Compound & Symmetry & Theory & Result \\
\hline
La$_{2}$Rh$_{3}$Zn & P6$_{3}$/mmc & PET-OMat-S (machine-learned potential) & elastic constant C44 0.87 GPa; Poisson's ratio (Hill average) 0.435 \\
HgZn4Te5 & I-4m2 & PET-MAD-S 1.6+D3(BJ) (machine-learned potential) & elastic constant C44 29.09 GPa; Poisson's ratio (Hill average) 0.307; longitudinal speed of sound in a polycrystal 3.497 km/s; transverse speed of sound in a polycrystal 1.844 km/s; elastic Debye temperature 199.2 K \\
MgLa$_{3}$Al$_{2}$ & P$\bar{3}$m1 & PET-OMat-S (machine-learned potential) & elastic constant C44 22.13 GPa; Poisson's ratio (Hill average) 0.244; longitudinal speed of sound in a polycrystal 3.969 km/s; transverse speed of sound in a polycrystal 2.308 km/s; elastic Debye temperature 249.7 K \\
Mg3IrAu2 & P4/mmm & PET-OMat-S (machine-learned potential) & elastic constant C44 58.14 GPa; Poisson's ratio (Hill average) 0.302; longitudinal speed of sound in a polycrystal 3.753 km/s; transverse speed of sound in a polycrystal 1.998 km/s; elastic Debye temperature 258.5 K \\
Sc$_{4}$Ge$_{2}$O & I4/mmm & MACE-MPA-0 (machine-learned potential) & elastic constant C44 34.96 GPa; Poisson's ratio (Hill average) 0.245; longitudinal speed of sound in a polycrystal 5.696 km/s; transverse speed of sound in a polycrystal 3.309 km/s; elastic Debye temperature 416.1 K \\
Hf2GaN & R-3m & PET-MAD-S 1.6 (machine-learned potential) & elastic constant C44 87.29 GPa; Poisson's ratio (Hill average) 0.228; longitudinal speed of sound in a polycrystal 4.802 km/s; transverse speed of sound in a polycrystal 2.851 km/s; elastic Debye temperature 377.3 K \\
Sc$_{2}$Co$_{2}$GeSi & P4mm & MACE-MPA-0 (machine-learned potential) & elastic constant C44 54.41 GPa; Poisson's ratio (Hill average) 0.263; longitudinal speed of sound in a polycrystal 5.768 km/s; transverse speed of sound in a polycrystal 3.270 km/s; elastic Debye temperature 431.1 K \\